Simulation summary

La3RuAg (space group P-1, triclinic)
functional: r²SCAN
DOS at EF: 0.76 per eV per atom